DFT results

Calculations on the (10-10) surface of V2FePt6 (P-62m) (19.1 Å film) with DFT (r2SCAN) (remark: not the ground state) yield a mean distance to the nearest neighbour of 2.619 Å, a distance between the film's outermost nuclei of 17.54 Å and a shortest distance between two atoms of 2.539 Å.
With DFT (r2SCAN), we obtain for the (010) facet of Ba2Si (Pnma) (7.9 Å film) an electron affinity of 2.02 eV.
With DFT (r2SCAN), we obtain for a neutral Ga vacancy (4-fold site) in Ba5Ga5Si (P-6m2) (33-atom cell, from the pure elements) a defect formation energy of 1.58 eV.
With MVS, we obtain for the (11-20) facet of CaPtZn2 (R3m) (8.7 Å film) a work function of 3.56 eV.